DFT results

According to HSE06-D3(BJ)//r2SCAN+rVV10, the etch step (*O)Si(OH)3 + H2O(g) → *OH + Si(OH)4(g) (H2O breaking the last Si-O back bond, with a neighbouring group of the surface as the proton's relay; once the site has reacted with 2 H2O) on amorphous SiO2 with 4.1 OH per nm² (at the Si that starts bonded to O at 1.62, O at 1.63, O at 1.63 and O at 1.63 Å, whose 1.63 Å bond breaks, 1.45 nm² cell) (remark: one patch of a glass that a learned potential made; one site of one small amorphous model; the surface is metastable, as it has a lower form) has a calculated thin-slab energy gap before the reaction step, taking surface states into account of 7.37 eV, an E_HOMO − E_vac of the slab before reaction of -8.79 eV, a lowest unoccupied orbital energy of the initial slab on the absolute vacuum scale of -1.41 eV, a calculated band gap Eg of the thin slab after reaction (surface states included, any gas-phase product removed) of 7.35 eV, an E_HOMO of the reacted slab (E_vac = 0, any gas product removed) of -8.91 eV and a lowest unoccupied eigenvalue of the reacted slab, referenced to the vacuum level, with no gas-phase products present of -1.56 eV.